First-principles data

When an In atom (neighbours O at 2.11, 2.16, 2.18, 2.20, 2.26 and 2.31 Å; nearest metal Ga at 3.18 Å) in low-density amorphous structure of InGaZnO4 at 5.53 grams per cubic centimetre (no defects, quench #3) is calculated with r2SCAN ΔSCF (remark: not checked against measurements; a learned potential made the glass), the XPS chemical shift ΔEb of the In 3d level relative to its mean in the defect-free film is 0.05 eV.
When Ge_Si-F_O in low quartz (SiO2) (charge +1, atom: O with 1 Si at 1.65 Å and 1 Ge at 1.70 Å, 1.7 Å from the defect) is calculated with PBEsol ΔSCF on r2SCAN geometries (remark: such values missed their lab check), the ΔBE(O 1s) vs. defect-free bulk is 1.38 eV.